Calculated properties

crystal; space group; case; functional; surface formation energy [J m⁻²]
orthorhombic ordered CdS0.6Se0.4; No. 44; (010) slab, thickness t = 10.5 Å; r2SCAN; 0.38